Simulation summary

compound & case & method & remark & result \\
\hline
a free-standing (110) film of 6 cation layers cut from tetragonal (P42/nmc) ZrO2 & indexed on a 3.6 × 3.6 × 5.2 Å cell, at -1.5% biaxial strain, bare & HSE06 on r2SCAN+rVV10 geometries & not checked against measurements; it may have no barrier to the lower form; only metastable; the k-mesh can miss a band edge & two-surface average ionization energy (IE) 8.36 eV; depth of the conduction band minimum below the vacuum level, averaged over both faces 3.49 eV; theoretical bandgap energy (counting any surface states) 4.9 eV \\
free-standing (100) slab of monoclinic (P21/c) Hf0.5Zr0.5O2 with 6 cation layers & interleaved Hf and Zr planes, top and bottom surfaces each with 1 H2O adsorbed per 27 Å² cell & r2SCAN+rVV10 & not checked against measurements; sensitive to the arrangement of H; the k-mesh can miss a band edge & two-surface average ionization energy (IE) 6.95 eV; depth of the conduction band minimum below the vacuum level, averaged over both faces 2.55 eV; theoretical bandgap energy (counting any surface states) 4.4 eV \\
a free-standing (101) film of 8 cation layers cut from polar orthorhombic (Pca21) HfO2 & polar axis c, bare & HSE06 on r2SCAN+rVV10 geometries & this method missed its lab check; it may have no barrier to the lower form; only metastable; the k-mesh can miss a band edge & bulk-referenced IP on the positive side of the polarization 6.10 eV; ionisation energy from the bulk band edge (polarisation's negative face) 8.87 eV \\
unsupported (0001) slab of corundum-type α-Al2O3 (space group R-3c) containing 8 cation layers & Miller indices referred to a 4.8 × 4.8 × 13.0 Å cell, 2 HF adsorbed per 20 Å² surface cell on each side & one-shot HSE06 on r2SCAN+rVV10 orbitals and geometries & not checked against measurements; sensitive to the arrangement of H; the k-mesh can miss a band edge & IP (surface with the higher vacuum level) 8.16 eV; depth of the valence band maximum below the lower of the two surface vacuum levels 6.67 eV \\